Calculated properties

Compound & Case & Theory & Remark & Result \\
\hline
methylated a-SiO$_2$ (SiOCH model) with 2.8 Si-CH$_3$ and 1.4 OH per nm² & reaction O-H* + Ru(dmpd)2 → O-Ru(dmpd)* + Hdmpd (Ru(dmpd)2 = bis(2,4-dimethylpentadienyl)ruthenium) at a full inhibitor layer of (dimethylamino)trimethylsilane (bound by SiMe3(NMe2) + H* → SiC3H9* + C2H7N; 0.7 per nm²), 1.45 nm² surface unit cell & r²SCAN+rVV10 & one patch of a glass that a learned potential made; the slab may have a lower form & Bader partial charge on the reacting O atom in the transition-state structure -1.45 e; Bader partial charge on the reacting H atom in the transition-state structure 0.43 e; Bader partial charge on the reacting Ru atom in the transition-state structure 0.81 e; Bader partial charge on the reacting C atom in the transition-state structure -0.17 e \\
amorphous WO$_3$ with an OH density of 4.1 nm⁻², as a model of native W oxide & reaction O-H* + HfCp2Cl2 → O-Hf(C5H5)2Cl* + HCl (HfCp2Cl2 = dichlorobis(cyclopentadienyl)hafnium), 1.46 nm² surface unit cell & r²SCAN+rVV10 & a structure isn't fully relaxed; one patch of a glass that a learned potential made & Bader partial charge on the reacting O atom in the transition-state structure -1.20 e; Bader partial charge on the reacting H atom in the transition-state structure 0.50 e; Bader partial charge on the reacting Hf atom in the transition-state structure 2.30 e; Bader partial charge on the reacting Cl atom in the transition-state structure -0.57 e \\
amorphous HfO2 with 6.7 OH per nm² & reaction [C5H7O2]* + Ru(tmm)(CO)3 → [C5H7O2]Ru(tmm)(CO)2* + CO (Ru(tmm)(CO)3 = tricarbonyl(trimethylenemethane)ruthenium) at a full inhibitor layer of acetylacetone (enol) (bound by Hacac + OH* → C5H7O2* + H2O; 3.3 per nm²), less one molecule per cell,, 1.19 nm² cell & r²SCAN+rVV10 & an unconfirmed saddle; one patch of a glass that a learned potential made & Bader partial charge on the reacting O atom in the transition-state structure -1.17 e; Bader partial charge on the reacting Ru atom in the transition-state structure 0.92 e; Bader partial charge on the reacting C atom in the transition-state structure 1.17 e \\
non-crystalline Al$_2$O$_3$ with 7.2 surface OH groups per square nanometer & reaction O-H* + MoOCl4 → O-MoOCl3* + HCl at a full inhibitor layer of ethanol (bound by EtOH + OH* → C2H5O* + H2O; 5.4 per nm²), 1.11 nm² surface unit cell & r²SCAN+rVV10 & an unconfirmed saddle; one patch of a glass that a learned potential made; the slab has a lower form & Bader partial charge on the reacting O atom in the transition-state structure -1.11 e; Bader partial charge on the reacting H atom in the transition-state structure 0.51 e; Bader partial charge on the reacting Mo atom in the transition-state structure 2.50 e; Bader partial charge on the reacting Cl atom in the transition-state structure -0.61 e \\